Simulation summary

Mo_3 cluster on the clean m-HfO₂(1̄11) surface (lowest-energy non-flat-lying structure) was studied in r2SCAN+rVV10, where its smallest Mo-Mo separation within the cluster equals 2.15 angstrom, its nearest-neighbour distance to surface O equals 2.09 angstrom, its overall charge state of the cluster from Bader charge analysis equals 0.42 e, its μ_spin(cluster), Hirshfeld equals 0.1 Bohr magnetons and its energy to detach the cluster from the support with its shape held frozen (positive if bound) equals 3.77 eV.
4-atom molybdenum cluster on the (100) surface of copper (lowest-energy non-flat-lying structure) was studied in r2SCAN+rVV10, where its smallest Mo-Mo separation within the cluster equals 2.11 angstrom, its nearest-neighbour distance to surface Cu equals 2.47 angstrom, its overall charge state of the cluster from Bader charge analysis equals 0.88 e, its μ_spin(cluster), Hirshfeld equals 0.6 Bohr magnetons and its energy to detach the cluster from the support with its shape held frozen (positive if bound) equals 7.97 eV.
Mo_3/SiO₂(101) (α-cristobalite, 2.4 OSiMe3 nm⁻², 2.4 OH nm⁻²) (lowest-energy non-flat-lying structure) was studied in r2SCAN+rVV10 (remark: may include a change of the surface itself; an atom lies within the surface), where its smallest Mo-Mo separation within the cluster equals 2.08 angstrom, its nearest-neighbour distance to surface H equals 2.20 angstrom, its overall charge state of the cluster from Bader charge analysis equals 0.26 e, its μ_spin(cluster), Hirshfeld equals 1.8 Bohr magnetons and its energy to detach the cluster from the support with its shape held frozen (positive if bound) equals 1.64 eV.
Mo_n (n = 6) on O-precovered Ru(0001) (¼ ML O in hcp hollows, 2×2 periodicity) (lowest-energy non-flat-lying structure) was studied in r2SCAN+rVV10 (remark: the slab's magnetism may be an artefact; the heaped form may be barely stable, or a saddle), where its smallest Mo-Mo separation within the cluster equals 2.38 angstrom, its nearest-neighbour distance to surface O equals 2.08 angstrom, its overall charge state of the cluster from Bader charge analysis equals 2.28 e, its μ_spin(cluster), Hirshfeld equals 0.0 Bohr magnetons and its energy to detach the cluster from the support with its shape held frozen (positive if bound) equals 12.84 eV.
Within r2SCAN+rVV10, Mo_6/β-Si₃N₄(0001) (bare surface) (lowest-energy non-flat-lying structure) (remark: an atom lies within the surface; the program warned about an electronic state; the surface is metastable, as it has a lower form) is found to have a smallest Mo-Mo separation within the cluster of 2.16 angstrom, a nearest-neighbour distance to surface N of 2.03 angstrom, an overall charge state of the cluster from Bader charge analysis of 3.73 e, a μ_spin(cluster), Hirshfeld of 2.1 Bohr magnetons and an energy to detach the cluster from the support with its shape held frozen (positive if bound) of 18.33 eV.
Mo4 cluster adsorbed on clean TiC(100) (lowest-energy non-flat-lying structure) was studied in r2SCAN+rVV10, where its smallest Mo-Mo separation within the cluster equals 2.14 angstrom, its nearest-neighbour distance to surface C equals 2.03 angstrom, its overall charge state of the cluster from Bader charge analysis equals 0.95 e, its μ_spin(cluster), Hirshfeld equals 0.4 Bohr magnetons and its energy to detach the cluster from the support with its shape held frozen (positive if bound) equals 7.77 eV.
Within r2SCAN+rVV10, Mo_5/O-TiN(111) (full O layer on the next N sites) (lowest-energy 2D structure, lying flat) (remark: the program warned about an electronic state; an idealized termination) is found to have a smallest Mo-Mo separation within the cluster of 2.09 angstrom, a nearest-neighbour distance to surface O of 1.98 angstrom, an overall charge state of the cluster from Bader charge analysis of 2.25 e, a μ_spin(cluster), Hirshfeld of 0.8 Bohr magnetons and an energy to detach the cluster from the support with its shape held frozen (positive if bound) of 7.46 eV.
Within PBEsol, a 5-atom Mo cluster on θ-TaN(0001) with a full layer of NH in the sites of the next N (lowest-energy non-flat-lying structure) (remark: an idealized termination) is found to have a smallest Mo-Mo separation within the cluster of 2.19 angstrom, a nearest-neighbour distance to surface N of 2.02 angstrom, an overall charge state of the cluster from Bader charge analysis of 1.70 e, a μ_spin(cluster), Hirshfeld of 0.0 Bohr magnetons and an energy to detach the cluster from the support with its shape held frozen (positive if bound) of 6.33 eV.
Within PBEsol, Mo_5/β-Mo₂N(001) (bare surface) (lowest-energy non-flat-lying structure) is found to have a smallest Mo-Mo separation within the cluster of 2.35 angstrom, a nearest-neighbour distance to surface N of 2.07 angstrom, an overall charge state of the cluster from Bader charge analysis of 0.57 e, a μ_spin(cluster), Hirshfeld of 0.0 Bohr magnetons and an energy to detach the cluster from the support with its shape held frozen (positive if bound) of 13.38 eV.
a 4-atom Mo cluster on Si(111), with one CH3 on each top Si atom (lowest flat-lying form) was studied in r2SCAN+rVV10 (remark: may include a change of the surface itself), where its smallest Mo-Mo separation within the cluster equals 2.25 angstrom, its nearest-neighbour distance to surface H equals 2.41 angstrom, its overall charge state of the cluster from Bader charge analysis equals 0.15 e, its μ_spin(cluster), Hirshfeld equals 0.0 Bohr magnetons and its energy to detach the cluster from the support with its shape held frozen (positive if bound) equals 0.82 eV.
Mo5 cluster on defective freestanding 1L-MoS₂, with 1 of every 16 top-face S atoms missing (lowest-energy non-flat-lying structure) was studied in r2SCAN+rVV10, where its smallest Mo-Mo separation within the cluster equals 2.20 angstrom, its nearest-neighbour distance to surface S equals 2.35 angstrom, its overall charge state of the cluster from Bader charge analysis equals 1.40 e, its μ_spin(cluster), Hirshfeld equals 0.0 Bohr magnetons and its energy to detach the cluster from the support with its shape held frozen (positive if bound) equals 8.21 eV.
a 6-atom Mo cluster on bare W-terminated WC(0001) (lowest-energy non-flat-lying structure) was studied in r2SCAN+rVV10, where its smallest Mo-Mo separation within the cluster equals 2.26 angstrom, its nearest-neighbour distance to surface W equals 2.50 angstrom, its overall charge state of the cluster from Bader charge analysis equals -0.34 e, its μ_spin(cluster), Hirshfeld equals 0.0 Bohr magnetons and its energy to detach the cluster from the support with its shape held frozen (positive if bound) equals 18.19 eV.